compound, case, functional, remark, result
2×1-reconstructed Si(100) surface with each dimer atom capped by a single hydrogen atom, "reaction Si-H* + WCl5 → Si-WCl4* + HCl (ligand exchange on a hydrogen-ended surface), slab area 1.18 nm² per cell", r2SCAN+rVV10, "its k-points omit Γ, so the gap may be too wide", position of the reacted slab's lowest empty electronic state relative to E_vac after release of any product gas -4.86 eV
OH-terminated α-cristobalite SiO2(101) with 4.9 OH nm⁻² as single silanols, "reaction O-Ti(C5Me5)(OMe)2* + H2O → O-Ti(C5Me5)(OH)(OMe)* + MeOH (co-reactant's ligand exchange; following O-H* + Ti(C5Me5)(OMe)3 → O-Ti(C5Me5)(OMe)2* + MeOH; the grafted Ti is bonded to one O of the surface), slab area 1.63 nm² per cell", HSE06-D3(BJ)//r2SCAN+rVV10, -, position of the reacted slab's lowest empty electronic state relative to E_vac after release of any product gas -1.93 eV
(0001) surface of β-Si3N4 covered with NH2 (6.0 nm⁻²) and NH (6.0 nm⁻²), "reaction N-SiH(NH2)2* + NH3 → N-Si(NH2)3* + H2 (co-reactant's ligand exchange; following N-H* + SiH2Cl2 → N-SiH2Cl* + HCl and then N-SiH2Cl* + NH3 → N-SiH2(NH2)* + HCl and then N-SiH2(NH2)* + NH3 → N-SiH(NH2)2* + H2; the grafted Si is bonded to one NH of the surface), slab area 1.50 nm² per cell", HSE06-D3(BJ)//r2SCAN+rVV10, -, position of the reacted slab's lowest empty electronic state relative to E_vac after release of any product gas -0.91 eV
C(100)-(2×1):H diamond with one H per dimer C, "etch step (*C)2(*CH)CH + CH3(g) → (*C)2(*CH)C• + CH4(g) (CH3• taking H), supercell cross-section 1.01 nm²", HSE06-D3(BJ)//r2SCAN+rVV10, "its k-points omit Γ, so the gap may be too wide", "bottom of the slab's unoccupied states relative to vacuum at the end of the step, with any evolved gas removed -1.46 eV"
otherwise clean GaP(110), "reaction H* + H* → H2(g) (recombinative desorption) at two bonded surface atoms (Ga-H and P-H), slab area 1.25 nm² per cell", r2SCAN+rVV10, "its k-points omit Γ, so the gap may be too wide", position of the reacted slab's lowest empty electronic state relative to E_vac after release of any product gas -3.93 eV
H-saturated Si(001)-(2×1) surface, "reaction CH3(g) + H* → CH4(g) (abstraction by a radical) at a surface Ge atom next to Si, slab area 2.36 nm² per cell", HSE06-D3(BJ)//r2SCAN+rVV10, "its k-points omit Γ, so the gap may be too wide", position of the reacted slab's lowest empty electronic state relative to E_vac after release of any product gas -3.88 eV
hydroxylated α-Al2O3(0001) (15.3 bridging OH nm⁻²), "reaction O-H* + As(NMe2)3 → O-As(NMe2)2* + HNMe2 (first ligand exchange), slab area 1.37 nm² per cell", HSE06-D3(BJ)//r2SCAN+rVV10, -, position of the reacted slab's lowest empty electronic state relative to E_vac after release of any product gas -0.69 eV
(2×1)-reconstructed Ge(100) surface with one SH/H pair on every dimer and all SH on the same side of the row, "etch step (*Ge)2(*GeH)Ge(SH) + HCl(g) → (*Ge)2(*GeH)GeCl + H2S(g) (HCl replacing SH), the Ge atom with initial neighbours S 2.27 Å, Ge 2.45 Å, Ge 2.46 Å, Ge 2.51 Å, cleaving its 2.27 Å bond, 1.28 nm² slab cell", r2SCAN+rVV10, "its k-points omit Γ, so the gap may be too wide", "bottom of the slab's unoccupied states relative to vacuum at the end of the step, with any evolved gas removed -4.10 eV"